Calculated properties

Electrons in InSbSe3 (space group Cmc21) was studied in HSE06+SOC, where its highest power factor over relaxation time (with a coefficient of at least 100 microvolt per K, 300 K) equals 3.0 ×10¹⁰ W/(m K² s), its highest power factor over relaxation time (with a coefficient of at least 100 microvolt per K, 600 K) equals 9.5 ×10¹⁰ W/(m K² s) and its highest power factor over relaxation time (with a coefficient of at least 100 microvolt per K, 900 K) equals 39 ×10¹⁰ W/(m K² s).
Electron carriers in langasite-type STGS was studied in r2SCAN+SOC, where its highest power factor over relaxation time (300 K) equals 4.0 ×10¹⁰ W/(m K² s), its highest power factor over relaxation time (600 K) equals 12 ×10¹⁰ W/(m K² s) and its highest power factor over relaxation time (900 K) equals 17 ×10¹⁰ W/(m K² s).